1. PdLaSb (F-43m): r2SCAN+rVV10 volume per atom 26.2 A^3/atom
2. Ir3Ti5 (P63/mcm): DFT (r2SCAN) volume per atom 15.8 A^3/atom
3. CrLi6Br8 (I4/mmm): r2SCAN+U volume per atom 22.1 A^3/atom
4. Ru3Rh13 (Amm2): DFT (r2SCAN) volume per atom 13.7 A^3/atom